First-principles data

pristine W(110), surface W atom (bonded to 10 W, and to 2 Cl of the adsorbate; 0.1 Å above the adsorbate-free surface's top heavy atom) beside reacted InCl3 (split into In (on W) and 3 × Cl (on W)), surface coverage 0.88 nm⁻²
functional: RPBE ΔSCF on r2SCAN+rVV10 geometries
remark: its lab check passed, but had no case like this; other products may be lower
core-level W 4f7/2 binding energy (from the Fermi level, calibrated to one measured line): 31.37 eV
core-level W 4f7/2 binding-energy shift (relative to the substrate's own line): -0.02 eV